{"formula": "In₂Ga₂AsSb₃", "sg": "P3m1, trigonal", "xc": "LDA", "computed E_gap [eV]": 0.00}
{"formula": "ErCoC", "sg": "P4₂/mmc, tetragonal", "case": "+0.8% uniaxial deformation along [100]", "xc": "HSE06", "electronic density of states near the Fermi level (within about 0.2 eV) [states/eV per atom]": 0.213, "spin polarisation of the electronic states near the Fermi level [%]": 27.86, "largest single-site spin moment (m_max) [μB]": 2.971}
{"formula": "KAgCl₃", "sg": "C2/c, monoclinic", "xc": "LDA", "computed E_gap [eV]": 0.00}
{"formula": "BaGe7P10", "sg": "P1", "xc": "r2SCAN-L", "remark": "doubtful: it includes the strain energy of another functional's geometry", "E_form [eV/atom]": -0.18}
{"formula": "chlorotrifluoromethane", "sg": "Cmc2₁, orthorhombic", "case": "6 GPa", "xc": "HSE06+D3", "computed minimum direct band gap [eV]": 8.787}
{"formula": "GaCoF₆", "sg": "R3̄, rhombohedral", "case": "7.5 GPa", "xc": "r2SCAN", "relative volume change [%]": -11.22}
{"formula": "Li2MgCdF6", "sg": "P4/mmm", "xc": "r2SCAN+D3(BJ)", "remark": "doubtful", "directionally averaged hole effective mass (harmonic mean) [m_e]": 0.841}
{"formula": "Y₂PdMn₃Ga₄", "sg": "P4̄m2, tetragonal", "xc": "r2SCAN+rVV10", "electronic density of states near the Fermi level (within about 0.2 eV) [states/eV per atom]": 0.533, "spin polarisation of the electronic states near the Fermi level [%]": -3.60, "largest single-site spin moment (m_max) [μB]": 4.010}
{"formula": "TiNb₁₁", "sg": "Cmmm, orthorhombic", "xc": "PBEsol", "electronic density of states near the Fermi level (within about 0.4 eV) [states/eV per atom]": 1.440}
{"formula": "Mg₈TiSi₃S₁₆", "sg": "Pm, monoclinic", "xc": "evGW0@r2SCAN", "computed E_gap [eV]": 4.45}
{"formula": "RbCaSbI₆", "sg": "P312, trigonal", "xc": "LDA", "remark": "doubtful: it relaxed to a cell whose proportions differ from the given one's by over 8%", "directionally averaged hole effective mass (harmonic mean) [m_e]": 2.269}
{"formula": "Bi₃SbV₄O₁₆", "sg": "P2, monoclinic", "case": "biaxial ε∥ = -0.8%, (100) plane", "xc": "PBEsol", "remark": "doubtful", "directionally averaged hole effective mass (harmonic mean) [m_e]": 1.567}